tetragonal RbNaMg2As2 (P4mm)
functional: hybrid DFT (HSE06)
bulk modulus: 22 GPa

NiSn4 (I4/mmm), +2.4% biaxial strain in the (001) plane
functional: DFT (r2SCAN)
cell length a: 4.491 Å
unit-cell parameter c: 12.17 Å
ρ: 7.217 g cm⁻³
average distance from each atom to its closest neighbor: 2.729 Å
shortest Sn–X distance (X in the first shell): 2.729 Å
longest Sn bond length in the first coordination shell: 3.175 Å